Computed values

Task: estimate the r²SCAN+rVV10 result for the (001) face of Rb<sub>2</sub>Yb<sub>5</sub>Si<sub>12</sub> (P-4m2).
Answer: surface energy σ 0.10 J/m2

Task: estimate the DFT-r2SCAN result for the (001) face of TiPtH (P4/nmm).
Answer: surface energy σ 1.32 J/m2

Q: What does r²SCAN+rVV10 give for the (11-26) surface of CdI2 (R-3m)?
A: The surface energy σ is 0.26 J/m2.

Task: estimate the r²SCAN+rVV10 result for the (211) face of β-PbF<sub>2</sub>.
Answer: surface energy σ 0.47 J/m2